DFT results

1. unimolecular decomposition of the free SiHFBr cation to Br + SiHF⁺: ωB97M-V//ωB97X-D3(BJ) (remark: not checked against measurements) dissociation energy at 0 K 4.11 eV